HSE gives the As interstitial in sinoite (disilicon dinitride oxide) (in the lowest-lying minimum on its diffusion path) (remark: a rival form or path lies close; not checked against measurements) a lowest eigenvalue of the elastic dipole tensor in charge state -1, with the Fermi level at the VBM (positive for lattice expansion) of 2.1 eV, a middle principal elastic dipole moment at charge -1, Fermi level at VBM (sign convention: positive expands the crystal) of 5.4 eV and a maximum eigenvalue of the elastic dipole tensor P$_{ij}$ for q = -1 and E$_F$ = E$_{VBM}$ (positive = expansive) of 27.4 eV.